Simulation summary

We ran HISS on Gd2CoIr5Pt4 (Immm) (remark: doubtful: the cell isn't fully relaxed) and found that its density of electronic states g(E) within roughly 0.4 eV on either side of the Fermi level is 0.376 states/eV per atom, its spin polarisation in the vicinity of the Fermi level is -13.91 %, its largest atomic spin magnetic moment is 7.059 μB and its energy of mixing ΔE<sub>mix</sub> (reference states: GdIr<sub>3</sub>Pt<sub>2</sub> and GdCo<sub>3</sub>Pt<sub>2</sub>, both in space group P6/mmm) is -29.39 meV/atom.